Calculated properties

formula	space group	method	result
CuVO3F	P-1	r²SCAN shifted to the HSE06 gap	refractive index at 589 nm (at 33° from b) 2.14; refractive index at 589 nm (at 33° from a) 2.38; refractive index at 589 nm (at 5° from c) 2.53
Na3Th(PO4)(P2O7)	P-1	r²SCAN shifted to the HSE06 gap	refractive index at 589 nm (at 21° from b) 1.64; refractive index at 589 nm (at 40° from c) 1.64; refractive index at 589 nm (at 5° from a) 1.65
K3PaNp2O9	P-3m1	r²SCAN shifted to the HSE06 gap	refractive index at 589 nm (across c) 2.09; refractive index at 589 nm (along c) 2.08
FrHF2	I4/mcm	r²SCAN shifted to the HSE06 gap	refractive index at 589 nm (across c) 1.50; refractive index at 589 nm (along c) 1.49